Compound	Space group	Theory	B_0 [GPa]	measured
Ca2RuIr3Si4	P-4m2	r²SCAN	160	-
KLiTe	P4/nmm, no. 129	r2SCAN+rVV10	22	-
Ba2Pt6GaP	R-3m, no. 166	r²SCAN	121	-
Ba2SrBiO5	Cmc21, no. 36	r²SCAN	71	-
Ba2Ca2Cu3HgO8	P4/mmm	r²SCAN	97	Ba2Ca2Cu3HgO8 (Hg-1223, P4/mmm): bulk modulus 92.6 GPa (optimally doped)
C10H10Cl2	P21, no. 4	r2SCAN+rVV10	12	-
Ti3CoIr2Ga2Al	Amm2	r²SCAN	188	-
Ti6MnAs2	P-62m, no. 189	r²SCAN	131	-
AuZnAl4	P4/mmm, no. 123	r²SCAN	99	-
InS	Immm, no. 71	r2SCAN+rVV10	42	-
CsDyZnSe3	Cmcm, no. 63	r2SCAN+rVV10	30	-
Pr4As3	I-43d	r2SCAN+rVV10	74	-
PdP3	Im-3, no. 204	r²SCAN	115	-
LaMg6In4	P-6m2, no. 187	r²SCAN	47	-
ordered CaPt2Sn0.5Si1.5	P-4m2, no. 115	r²SCAN	130	-
EuNi2P4	Fddd, no. 70	r²SCAN	116	-
C28H30MnN6O8S2	P-1, no. 2	r2SCAN+rVV10	15	-
CaLaFeTiO6	Pc, no. 7	r2SCAN+U	183	-
CaYIr4	F-43m, no. 216	r²SCAN	199	-
V2Te3	P21/m, no. 11	r²SCAN	49	-
Ba6AsP2N	P21/c, no. 14	r2SCAN+rVV10	34	-
Y6IrO12	R-3, no. 148	r²SCAN	155	-
Pd2Te3	P-3m1, no. 164	r2SCAN+rVV10	77	-
Rb3PdF5	P4/mbm, no. 127	r²SCAN	28	-